Computed values

Formula & Case & Method & Remark & Result \\
\hline
BN & primary knock-on nitrogen atom, hexagonal BN structure, atom with 3 B neighbours, 192 atoms at 0 K, lattice from r2SCAN+rVV10, recoil direction [1 -0.55 -0.45 -0.43] (45° from a bond), passing 0.6 Å from the N atom 5.0 Å along the path & r2SCAN molecular dynamics & not checked against measurements & TDE for any surviving defect 23.7 eV; minimum recoil energy to create a vacancy–interstitial pair of either the recoiling atom or another atom 23.7 eV \\
Sb$_{2}$Te$_{3}$ & primary knock-on antimony atom, Bi2Te3-type, 6 Te nearest neighbours, 140 atoms, 0 K, lattice fixed at r2SCAN+rVV10, PKA launched about 3° off [000$\bar{1}$], 49° away from a bonded neighbour, passing 2.3 Å from the Sb atom lying 4.0 Å ahead & r2SCAN molecular dynamics & not checked against measurements & TDE for any surviving defect 5.51 eV \\